{"formula": "layered hexagonal AlN", "sg": "P63/mmc", "xc": "PBE", "total energy per atom referenced to the wurtzite (B4) structure [meV per atom]": 118.6}
{"formula": "rock-salt indium nitride", "xc": "GFN1-xTB (tight binding)", "total energy per atom referenced to the wurtzite (B4) structure [meV per atom]": 124.7}
{"formula": "GaN", "sg": "P-6m2", "xc": "GFN1-xTB (tight binding)", "total energy per atom referenced to the wurtzite (B4) structure [meV per atom]": 589.6}